First-principles data

Q: What does HSE06-D3(BJ)//r²SCAN+rVV10 give for the reaction AsH2C(CH3)3(g) → AsHC(CH3)3* + H* (dissociative adsorption) at the two atoms of one dimer (bare Si and bare Si) on otherwise H-terminated Si(001)-(2×1) (2.36 nm² supercell) (remark: r2SCAN+rVV10 missed its lab check on barriers)?
A: The activation barrier (from the adsorbed state) is 0.49 eV, the transition-state energy (relative to the separated reactants) is -1.02 eV and the reverse barrier is 1.86 eV.